MACE-MPA-0 (machine-learned potential) run on Al₂NP (P-4m2) finished: volume = 14.8 Å³/atom